## reaction of SiH2I2 with HCl to form SiHClI2 and H2 in the gas phase
PW6B95-D3(BJ)//ωB97X-D3(BJ) results
remark: the same calculation in ωB97M-V missed its lab check on activation energies
activation enthalpy ΔH‡ at 298 K for the singlet pathway from isolated reactants: 146.9 kJ mol⁻¹

## gas-phase reaction TeH(nPr) → Te + C3H8
ωB97M(2)//PBE0-D3(BJ) results
remark: not checked against measurements; the products need a change of spin
one-step activation enthalpy at 298 K: 160.4 kJ mol⁻¹

## the gas-phase reaction Zn(nPr)2 → ZnH(nPr) + propene
ωB97M-V//PBE0-D3(BJ) results
remark: not checked against measurements
one-step activation enthalpy at 298 K: 178.9 kJ mol⁻¹
single-step barrier height in Gibbs free energy at 298 K and 1 bar: 180 kJ mol⁻¹
single-step barrier height in Gibbs free energy at 500 K and 1 bar: 180 kJ mol⁻¹
single-step barrier height in Gibbs free energy at 700 K and 1 bar: 179 kJ mol⁻¹

## gas-phase reaction Zr(CH3)2Cp2 → Zr(CH2)Cp2 + CH4
RPBE//PBE0-D3(BJ) results
remark: the same calculation in ωB97M-V missed its lab check on main-group barriers
ΔH‡(298 K), single step: 141.8 kJ mol⁻¹

## gas-phase reaction Zr(OiPr)4 + NH3 → Zr(NH2)(OiPr)3 + iPrOH
r2SCAN-D4//PBE0-D3(BJ) results
remark: not checked against measurements; the saddle lies below the separated products; the barrier from the reactants' complex may be much higher
enthalpy of activation at 298 K (one step, relative to separated reactants): 29.0 kJ mol⁻¹

## gas-phase reaction Rh(acnac)3 + H2 → RhH(acnac)2 + Hacnac, acnac: 4-methylamino-3-penten-2-onato
ωB97M(2)//PBE0-D3(BJ) results
remark: not checked against measurements; oxidative addition wasn't searched
enthalpy of activation at 298 K (one step, relative to separated reactants): 191.6 kJ mol⁻¹

## gas-phase reaction CH3CH(OH)CH2NCH2 → CH2CHCH2NCH2 + H2O
PBE0-D3(BJ) results
remark: the same calculation in ωB97M-V missed its lab check on main-group barriers
ΔH‡(298 K), single step: 269.0 kJ mol⁻¹
activation entropy of an individual reaction step at 298 K and 1 bar: 3 J/(mol K)

## gas-phase reaction Y(dmap)3 + H2O → Y(OH)(dmap)2 + Hdmap, dmap: 1-dimethylamino-2-propoxo
r2SCAN-D4//PBE0-D3(BJ) results
remark: not checked against measurements; the saddle lies below the separated products; the reactants first form a complex; the barrier from the reactants' complex may be much higher
enthalpy of activation at 298 K (one step, relative to separated reactants): -62.8 kJ mol⁻¹